Within PBEsol, the band of the twist of SiH2 bonded to Ge and Si (mixed with the wag of SiH2 bonded to Ge and Si; one mode per cell) at the reacting site after the step Si2H6(g) → Si2H5* + H* (at the two atoms of one dimer (bare Si and bare Ge)) on clean Si(001)-2×1 (2.4 nm² cell) (remark: not checked against measurements; the product may have lower forms) is found to have an absolute IR intensity A per cell (E-field perpendicular to the surface) of 0.0 km/mol.